At the transition-state theory on optB88-vdW//r2SCAN+rVV10 (no better than guessing on published processes) level, the initial uptake of tricarbonyl(trimethylenemethane)ruthenium after the inhibitor acetylacetone (enol) (100 Pa; a layer with a one-molecule gap in each cell wherever it stays) on bare Pt(111) versus amorphous SiO2 with 4.1 OH per nm² (precursor at 10 Pa) (remark: r2SCAN+rVV10 missed its lab check on sticking probabilities; first steps on ideal surfaces, not a film's selectivity; one patch of a glass that a learned potential made; the reference surface relaxed to a lower form; the slab has a lower form; this approach missed its lab check on selectivity; uptake on Pt(111) may be too high) shows a log10(R_Pt(111)/R_SiO2) for uptake at 150 °C of 4.6.